Q: What does HSE06 give for C13H16ClN3O2S (P-1)?
A: The calculated Eg^dir is 4.24 eV and the calculated Eg^SOC is 4.16 eV.

Q: What does HSE06 give for monoclinic ordered AlSBr₀.₅Cl₀.₅ (Cm)?
A: The calculated Eg^dir is 4.42 eV and the calculated Eg^SOC is 4.36 eV.

Q: What does HSE06 give for monoclinic EuBrCl₂ (Pm)?
A: The calculated Eg^dir is 1.06 eV.

Task: estimate the HSE06 result for hexagonal RbMnH₃ (P6₃/mmc).
Answer: calculated Eg^dir 2.36 eV

Task: estimate the HSE06 result for monoclinic PrEr₃S₆ (P2₁/m) (remark: 4f levels left out).
Answer: calculated Eg^dir 1.78 eV

Q: What does HSE06 give for triclinic SeF (P1)?
A: The calculated Eg^dir is 2.45 eV, the calculated Eg^SOC is 2.33 eV and the calculated direct band gap with SOC is 2.38 eV.

Q: What does HSE06 give for orthorhombic Fr₄RbBr₅ (Immm)?
A: The calculated Eg^dir is 5.06 eV, the calculated Eg^SOC is 4.79 eV and the calculated direct band gap with SOC is 4.88 eV.

Task: estimate the HSE06 result for orthorhombic BaSb₂Te₄ (Fdd2).
Answer: calculated Eg^dir 1.58 eV, calculated Eg^SOC 1.21 eV and calculated direct band gap with SOC 1.33 eV

Q: What does HSE06 give for triclinic CuMoC₂O₄NH₅ (P1̄)?
A: The calculated Eg^dir is 3.64 eV.

Task: estimate the HSE06 result for VMoSe4 (P-6m2).
Answer: calculated Eg^dir 0.53 eV

Task: estimate the r²SCAN+rVV10 result for monoclinic SbH₂Cl₆ (C2/c).
Answer: calculated Eg^dir 0.38 eV and calculated Eg^SOC 0.35 eV

Task: estimate the GW (G0W0@r²SCAN) result for monoclinic Tl₂CO₃ (C2/m).
Answer: calculated Eg^dir 4.85 eV, renormalisation factor Z at the valence-band maximum 0.77, Z factor at the conduction band edge 0.82, calculated Eg^SOC 4.32 eV and calculated direct band gap with SOC 4.68 eV

Task: estimate the HSE06 result for monoclinic K₂BiScSe₄ (P2/m).
Answer: calculated Eg^dir 2.55 eV, calculated Eg^SOC 1.83 eV and calculated direct band gap with SOC 1.92 eV

Task: estimate the HSE06 result for cubic RbSi (P4̄3n).
Answer: calculated Eg^dir 1.92 eV and calculated Eg^SOC 1.92 eV

Q: What does HSE06 give for monoclinic Rb₃TiCl₆ (C2/c)?
A: The calculated Eg^dir is 2.86 eV.

Q: What does HSE06 give for KCuCl2 (R-3m)?
A: The calculated Eg^dir is 5.09 eV and the calculated Eg^SOC is 4.71 eV.

Task: estimate the HSE06 result for orthorhombic TlFeMo₂O₈ (Pnma).
Answer: calculated Eg^dir 3.70 eV and calculated Eg^SOC 3.68 eV

Task: estimate the HSE06 result for orthorhombic LiLa₄AgO₈ (Cmmm).
Answer: calculated Eg^dir 2.40 eV and calculated Eg^SOC 2.16 eV

Task: estimate the HSE06 result for monoclinic CsMgPS₄ (P2₁/m).
Answer: calculated Eg^dir 3.46 eV and calculated Eg^SOC 3.46 eV

Q: What does HSE06 give for rhombohedral La₆IrO₁₂ (R3̄)?
A: The calculated Eg^dir is 2.34 eV.

Task: estimate the HSE06 result for monoclinic Cs₂USb₂S₆ (C2/m).
Answer: calculated Eg^dir 1.88 eV, calculated Eg^SOC 1.49 eV and calculated direct band gap with SOC 1.63 eV

Task: estimate the HSE06 result for Fr3H2F (Immm).
Answer: calculated Eg^dir 3.41 eV, calculated Eg^SOC 3.33 eV and calculated direct band gap with SOC 3.38 eV

Q: What does r²SCAN+rVV10 give for monoclinic Cs₂Ba₃I₈ (C2/m)?
A: The calculated Eg^dir is 4.49 eV and the calculated Eg^SOC is 4.23 eV.

Task: estimate the HSE06 result for triclinic C₁₂H₉BrN₄O (P1̄).
Answer: calculated Eg^dir 3.15 eV and calculated Eg^SOC 3.10 eV